Simulation summary

We ran r2SCAN on the (001) surface of Ca2In (space group Pnma) (ending in Ca over In) and found that its tensile surface stress averaged over directions is 0.6 N/m.
We ran r2SCAN+rVV10 on the (001) facet of orthorhombic lithium europium antimonide (LiEuSb) (space group Pnma) (top layer Eu, then Sb) and found that its tensile surface stress averaged over directions is 0.2 N/m.
We ran r2SCAN on the (100) cubic intermetallic ZrCu5 surface (space group F-43m) (top layer half a layer of Cu, then 2 Cu) and found that its tensile surface stress averaged over directions is 1.6 N/m.
When the (111) surface of Co2AlB2 (space group Cmmm) (ending in B over Co) is calculated with r2SCAN, the tensile surface stress averaged over directions is 5.0 N/m.
When the (103) facet of tetragonal ytterbium rhodium germanide (YbRh2Ge2) (space group I4/mmm) (top layer Rh, then Ge) is calculated with r2SCAN, the tensile surface stress averaged over directions is -0.1 N/m.
When the (100) facet of monoclinic barium palladium antimonide (Ba3Pd2Sb4) (space group C2/m) (top layer half a layer of Ba, then Sb) is calculated with r2SCAN+rVV10, the tensile surface stress averaged over directions is 0.5 N/m.
When the (102) surface of Cu2MgSnS4 (space group I-42m) (ending in Cu2MgSnS4 over Cu2MgSnS4) is calculated with r2SCAN, the tensile surface stress averaged over directions is 0.1 N/m.
We ran r2SCAN on the (10-10) facet of hexagonal calcium zinc silicide (CaZnSi) (space group P63/mmc) (top layer half a layer of Ca, then ZnSi) and found that its tensile surface stress averaged over directions is -0.5 N/m.
When the (100) tetragonal In2Ba4Te2S5 surface (space group P4/mbm) (top layer Te, then BaS2) is calculated with r2SCAN+rVV10, the tensile surface stress averaged over directions is 0.5 N/m.
When the (011) orthorhombic Sc3Sb2Te surface (space group Immm) (top layer half a layer of Te, then Sc) is calculated with r2SCAN+rVV10, the tensile surface stress averaged over directions is 0.2 N/m.
We ran r2SCAN+rVV10 on the (001) monoclinic Ba2SiTe2Se2 surface (space group P21/m) (top layer Ba, then Te) and found that its tensile surface stress averaged over directions is 0.3 N/m.
We ran r2SCAN on the (001) tetragonal intermetallic ScRuSn surface (space group I4/mmm) (top layer ScSn, then 2 Ru) and found that its tensile surface stress averaged over directions is 0.5 N/m.
When the (001) triclinic C7H8CuIN2O surface (space group P-1) (top layer H, then H (out of CH), half a layer of C, C (out of CH), 2 H, C and H) is calculated with r2SCAN+rVV10, the tensile surface stress averaged over directions is 0.1 N/m.
When the (100) facet of tetragonal zirconium copper germanide (ZrCuGe2) (space group P4/nmm) (top layer ZrCuGe2, then ZrCuGe2) is calculated with r2SCAN, the tensile surface stress averaged over directions is 0.8 N/m.
We ran r2SCAN on the (001) surface of Ca3Cu2O5 (space group Immm) (ending in O over Ca) and found that its tensile surface stress averaged over directions is 2.2 N/m.
When the (100) facet of monoclinic niobium(IV) chloride (NbCl4) (space group C2/m) (top layer Cl, then Cl and 2 Cl) is calculated with r2SCAN+rVV10, the tensile surface stress averaged over directions is 0.0 N/m.